1. Nb5 Ta2 in No. 166, (0001) face, 6.6 Å slab: DFT (PBEsol) work function 3.81 eV